- K0.5Na0.5TaO3/YAl0.5Sc0.5O3 on SrTiO3(001): a dielectric-dependent hybrid + spin-orbit coupling (remark: this method failed a lab check: barrier for electrons) Ec(YAl0.5Sc0.5O3) - Ec(K0.5Na0.5TaO3) 2.832 eV